When the transition state of the gas-phase ligand exchange Nb((CH3)3CN)(N(CH3)2)3 + BH3 → NbH((CH3)3CN)(N(CH3)2)2 + BH2N(CH3)2 (singlet PES, step 2/2) is calculated with ωB97X-D3(BJ), the scissile Nb–N bond distance is 3.20 Å, the Mayer bond order of the Nb–N bond broken in the reaction is 0.04, the scissile B–H bond distance is 1.96 Å, the Mayer bond order of the B–H bond broken in the reaction is 0.17, the separation of the niobium and hydrogen atoms between which the reaction forms a bond is 1.81 Å and the Mayer bond order of the new Nb–H bond made by the reaction is 0.81.

When an O atom (bonded to 1 In and 3 Zn; 3.68 Å from the defect) at interstitial H (charge +1; as a hydroxyl; nearest metals Zn at 2.2 Å, Zn at 2.3 Å, In at 2.4 Å, Zn at 2.8 Å and In at 2.9 Å) in amorphous In-Zn oxide (In:Zn = 1:1) is calculated with HSE06 on r2SCAN geometries (remark: such values missed their lab check; a learned potential made the glass), the ¹⁷O C_Q is 3.38 MHz.

When substitutional Hg on the Si site in β-trisilicon tetranitride (most stable geometry for each charge state) is calculated with DD-r2SCAN (remark: not checked against measurements), the defect relaxation volume for q = 0 is 16.0 Å³.

When a two-atom system of uncharged Br and Sb in free space (collision treated classically, repulsive wall only, lowest state found, as a function of relative translational energy) is calculated with scalar-relativistic MP2 (remark: not checked against measurements), the MTCS at 100 eV is 5.12 Å², the MTCS at 300 eV is 3.19 Å², the MTCS at 1000 eV is 1.78 Å² and the MTCS at 3000 eV is 0.925 Å².

When AlCpI2 adsorbed on Al-terminated θ-CuAl2(001) is calculated with detailed balance with unit sticking on optB88-vdW//rev-vdW-DF2 (remark: the same calculation in rev-vdW-DF2 missed its lab check on binding energies; an adsorbate has partly split), the base-10 logarithm of the desorption rate constant in s⁻¹ at 200 °C is -6.5, the base-10 logarithm of the desorption rate constant in s⁻¹ at 300 °C is -2.4 and the base-10 logarithm of the desorption rate constant in s⁻¹ at 400 °C is 0.4.

We ran transition-state theory on r2SCAN+rVV10 on the reaction AlMe2(OiPr) → C5H12AlO* + H* (by C-H scission; AlMe2(OiPr) = isopropoxodimethylaluminium) at a full inhibitor layer of acetic acid (bound by AcOH → C2H3O2* + ½ H2; 6.7 per nm²) on bare copper(111) (A = 1.48 nm², P = 10 Pa) (remark: not checked against measurements; the inhibitors move aside, over an unknown barrier; with estimated vibrations) and found that its log10(ν / s⁻¹) of the reaction out of the adsorbed state at 250 °C is 13.3 and its log k (base 10, k in s⁻¹) for the surface reaction from the adsorbed state at 250 °C is -2.7.

When the gas-phase dissociative ionization e⁻ + MeCN → CN + CH3⁺ + 2 e⁻ (parent molecule: acetonitrile) is calculated with r2SCAN-D4//ωB97X-D3(BJ), the thermochemical threshold at 0 K is 15.24 eV.

When an O atom (neighbours Ga at 1.87 Å (which has 5 O), Zn at 2.05 Å (4 O), In at 2.14 Å (6 O), Zn at 2.17 Å (5 O); 3.65 Å from the defect) at interstitial H (charge -1; as H on metal; nearest metals In at 1.9 Å, Zn at 1.9 Å, Zn at 2.5 Å, In at 3.2 Å and In at 3.3 Å) in InGaZnO<sub>4</sub> (amorphous, quench rate = 3 K/ps) is calculated with HSE06 ΔSCF on r2SCAN geometries (remark: not checked against measurements; a learned potential made the glass; usually not the lowest form at this charge; includes a lasting rearrangement of the glass; without the cell's charged background, about 0.2 eV higher per unit of positive charge), the ΔBE(O 1s) relative to the O mean in the defect-free film is -0.85 eV.

We ran DLPNO-CCSD(T)/CBS//B3LYP-D4 plus ωB97M-V/SMD solvation on the Si-O hydrolysis step in acidic wet etching of SiO<sub>2</sub> (modeled by the Si(OH)<sub>2</sub>F-OSiH<sub>3</sub> cluster) with aqueous H<sub>3</sub>O⁺ (3 additional explicit water molecules, 1 M etchant, associative mechanism) (remark: this method missed its lab check; in ωB97M-V/SMD it lies below a neighboring minimum, so is no barrier from that side; probably too high, as the hydronium must stay beside the bond) and found that its Gibbs free energy change at 25 °C from the separated reactants to transition state 1 (Si-O bond-forming step) is 65.2 kJ/mol.

We ran ωB97X-D3(BJ) on gaseous InHBr (name: bromohydridoindium) and found that its Hirshfeld partial charge on indium is 0.39 e, its Hirshfeld partial charge on hydrogen is -0.11 e, its Hirshfeld partial charge on bromine is -0.27 e, its Hirshfeld spin population ρ<sub>spin</sub>(In) is 0.69, its Hirshfeld spin population ρ<sub>spin</sub>(H) is 0.19 and its Hirshfeld spin population ρ<sub>spin</sub>(Br) is 0.12.

We ran harmonic transition-state theory on rev-vdW-DF2 on cyclo[C(CH<sub>2</sub>CH<sub>3</sub>)(SiH<sub>3</sub>)CHCHCHCH](ads) → cyclo[C(CH<sub>2</sub>CH<sub>3</sub>)(SiH<sub>2</sub>)CHCHCHCH](ads) + H(ads) over Si-terminated NiSi<sub>2</sub> (111) (remark: this method missed its lab check on barriers) and found that its 200 °C forward rate constant, log10(k/s⁻¹) is 3.1, its 300 °C forward rate constant, log10(k/s⁻¹) is 5.1, its 400 °C forward rate constant, log10(k/s⁻¹) is 6.5, its log10(k<sub>rev</sub>/s⁻¹) at 300 °C, per site at unit coverages is -0.5 and its log10 of the reactive sticking probability at 300 °C is -6.3.

When a surface Rh atom (bonded to 9 Rh, and to B of the adsorbate; level with the adsorbate-free surface's top heavy atom; one of 2 alike) beside reacted BCl3 (split into BCl2 (on Rh) and Cl (on Rh)) on clean (111) surface of rhodium (adsorption density 1.01 nm⁻²) is calculated with RPBE ΔSCF on r2SCAN+rVV10 geometries (remark: its lab check passed, but had no case like this; other products may be lower), the binding energy of the Rh 3d5/2 photoemission line (zero at the Fermi level, calibrated using one measured line) is 306.85 eV and the ΔBE(Rh 3d5/2) vs. the substrate peak is -0.37 eV.

When Co at an interstitial site in monoclinic hafnium(IV) oxide (chemical potentials referenced to the elemental phases) is calculated with HSE (remark: a lower state may be missing; a hybrid suits this metal reservoir poorly; not checked against measurements), the defect formation energy at the valence band maximum (q = -1) is 8.66 eV.

When a surface N atom (bonded to 2 Al, and to Mo of the adsorbate; 0.2 Å above the adsorbate-free surface's top heavy atom) beside reacted MoO2Cl2 (split into ClMoO2 (on Al and N) and Cl (on Al)) on bare AlN (10-10) substrate (adsorption density 1.08 nm⁻²) is calculated with r2SCAN ΔSCF on r2SCAN+rVV10 geometries (remark: its lab check passed, but had no case like this; other products may be lower), the BE(N 1s) relative to E<sub>vac</sub> of the surface prior to adsorption (single-line experimental calibration) is 401.43 eV, the ΔBE(N 1s) vs. the substrate peak is 0.33 eV, the N 1s core-level shift excluding final-state screening, relative to the same line of the substrate is 0.70 eV and the final-state contribution to the N 1s core-level shift relative to the substrate peak is -0.37 eV.

We ran r2SCAN with spin–orbit coupling + Boltzmann transport with a constant relaxation time on rhombohedral Ni<sub>9</sub>Ti<sub>2</sub>Zr in R-3m (structure optimized with r2SCAN) (remark: the same calculation in r2SCAN missed its lab check on Hall coefficients for a constant mean free path; the mean Hall coefficient's sign depends on the scattering that is assumed; so anisotropic that a polycrystal's value can lie far from the mean) and found that its ordinary R<sub>H</sub> at 295 K (H ∥ a, low-field limit, negative if electron-like) is 2.08 ×10⁻¹⁰ m³/C, its ordinary weak-field Hall coefficient at 295 K with the field along the c axis (negative for electron-like carriers) is 50.8 ×10⁻¹⁰ m³/C and its orientationally averaged weak-field ordinary Hall coefficient at 295 K is 18.3 ×10⁻¹⁰ m³/C.

We ran r2SCAN+rVV10 on the reaction [C6H5N]H* + Hf(NMe2)4 → [C6H5N]Hf(NMe2)3* + HNMe2 (Hf(NMe2)4 = tetrakis(dimethylamido)hafnium) at a full inhibitor layer of aniline (bound by aniline → C6H6N* + ½ H2; 1.9 per nm²) on bare ruthenium(0001) (A = 1.57 nm² per cell) and found that its Bader partial charge on the reacting H atom in the transition-state structure is 0.45 e and its Bader partial charge on the reacting Hf atom in the transition-state structure is 2.44 e.

We ran r²SCAN on amorphous InWO_x with In/W = 14/1 (atomic ratio) (remark: a learned potential made the glass; not checked against measurements) and found that its share of O atoms that are 2-coordinate is 5 %, its share of O atoms that are 3-coordinate is 36 %, its share of O atoms that are 4-coordinate is 58 % and its share of O atoms that are 5-coordinate is 1 %.

When a Zn atom (neighbours O at 1.93, 1.97, 2.03 and 2.08 Å; H at 1.72 Å; nearest metal In at 3.02 Å; 1.72 Å from the defect) at interstitial H (charge 0; as H on metal; nearest metals Zn at 1.7 Å, In at 1.9 Å, In at 3.4 Å, In at 3.5 Å and Zn at 3.6 Å) in amorphous In-Ga-Zn oxide (In:Ga:Zn = 3:1:1) is calculated with HSE06 on r2SCAN geometries (remark: a learned potential made the glass; the structure isn't a minimum in HSE06; this form is never the stable one in HSE06), the s-channel spin population in the atom's projector augmented-wave sphere is -0.018 electrons, the p-orbital spin population in the atom's PAW sphere is -0.011 electrons and the d-projected spin population within the atomic PAW sphere is 0.095 electrons.

We ran r2SCAN+rVV10 on the reaction O-H* + TiI4 → O-TiI3* + HI on methyl-terminated amorphous SiO<sub>2</sub> with residual OH (2.8 Si-CH<sub>3</sub> and 1.4 OH per nm²), a model of SiOCH (A = 1.45 nm² per cell) (remark: one patch of a glass that a learned potential made; the slab may have a lower form) and found that its H–I separation at the saddle point for the bond that forms is 1.84 Å, its Ti–O separation at the saddle point for the bond that forms is 1.90 Å, its d<sub>TS</sub>(O–H) of the bond cleaved in the reaction is 1.27 Å, its d<sub>TS</sub>(Ti–I) of the bond cleaved in the reaction is 3.34 Å, its TS imaginary frequency (lower bound) is 737 cm^-1 and its zero-point energy correction to the transition-state energy relative to the separated reactants is -0.16 eV.

When a Zn atom (neighbours O at 1.95, 1.98 and 2.07 Å; H at 1.58 Å; nearest metal Zn at 2.81 Å; 1.58 Å from the defect) at an O vacancy holding one H (charge -1; as H on metal; the missing O was bonded to 1 In and 2 Zn; nearest metals Zn at 1.6 Å, Zn at 1.9 Å, In at 2.0 Å, Zn at 3.0 Å and Zn at 3.1 Å) in amorphous In-Ga-Zn-O (In:Ga:Zn = 1:1:2) is calculated with LAK on r2SCAN geometries (remark: such values missed their lab check; a learned potential made the glass; it may ionize in a larger cell; metals trap two of the electrons, and in HSE06 such forms are almost never as stable as charge +1), the ⁶⁷Zn NQCC (C_Q) is -24.6 MHz and the asymmetry η<sub>Q</sub> of the quadrupole coupling tensor is 0.62.

We ran r2SCAN+rVV10 on scandium-doped tetragonal HfO<sub>2</sub> (space group P42/nmc) with Sc on 6.25% of its cation sites and compensating vacancies on 1.56% of its O sites (in-plane lattice fixed to the polar phase's (111) plane at +1% biaxial strain, most stable orientation of this phase, one Hf<sub>30</sub>Sc<sub>2</sub>O<sub>63</sub> special quasirandom structure) (remark: the tetragonal cell is distorted, and is tetragonal only on average) and found that its mean Z* of Sc is 3.87 e, its mean Z* of Hf is 5.19 e and its mean Z* of O is -2.59 e.

We ran RPBE on the (21-31) twin boundary in WC-type WC (remark: not checked against measurements) and found that its specific grain boundary energy is 3.395 J m⁻².

When an O atom (bonded to 2 In and 2 Zn; 3.30 Å from the defect) at an O vacancy (charge 0; the missing O was bonded to 1 In, 1 Ga and 2 Zn; nearest metals In at 1.4 Å, Zn at 1.8 Å, Zn at 2.6 Å, Ga at 3.0 Å and Ga at 3.6 Å) in amorphous In-Ga-Zn oxide (In:Ga:Zn = 3:1:2) is calculated with r²SCAN (remark: not checked against measurements; a learned potential made the glass; with the core hole its sign may differ), the initial-state contribution to the O 1s binding energy shift from the average over O atoms in the defect-free film is -0.17 eV and the ΔE<sub>B</sub>(O 1s, initial state) with respect to the same site in the defect-free cell is -0.03 eV.

When the second intermediate in the aqueous cleavage of the Si-O bond of Si(OPO(OH)2)(OSiH3)2-OSiH3 (a cluster model of SiO2) by acid hydrolysis with H3O⁺ (3 further explicit waters, etchant at 1 mol/L, associative path; at this point: adduct) is calculated with ωB97M-V/SMD//B3LYP-D4, the Wiberg bond index of the Si–O bond to the leaving group is 0.44, the partial charge on the central Si from IAO population analysis is 1.90 e and the q<sub>IAO</sub>(leaving O) is -0.85 e.